In experiments on WS2 (P63/mmc), the band gap is 1.35 eV (2H, single crystal, 300 K, indirect, optical absorption). With PBE0-1/3, we obtain for 2H-tungsten disulphide (space group P6_3/mmc, hexagonal) a theoretical widest gap near the Fermi level of 2.682 eV and a theoretical gap between filled and empty levels of 2.682 eV.
Experiment gives undoped CuAlTe2 (chalcopyrite, I-42d) a band gap of 2.06 eV (300 K). With HSE06, we obtain for Pd substituting for Cu in CuAlTe2 (space group I-42d) (1 in 8) a theoretical widest gap near the Fermi level of 1.808 eV and a theoretical gap between filled and empty levels of 0.000 eV.